compound, case, theory, remark, mean Bader charge of H2O bound to no cations (at the face with the lower vacuum level) [e], mean bond length of H2O with 1 nearest-neighbour cation at the face of lower vacuum energy [Å], mean q_Bader of H2O bound to 1 cation (face with lower E_vac) [e]
free-standing (100) nanosheet of β-Ga2O3 (C2/m) containing 6 layers of cations, "5 H2O adsorbed per side per 35 Å², (2×1) surface unit cell, indices of the 12.2 × 3.0 × 5.8 Å bulk cell", r2SCAN+rVV10, not checked against measurements; some molecules are loosely bound and turn easily; sensitive to the arrangement of H, 0.00, 2.04, 0.01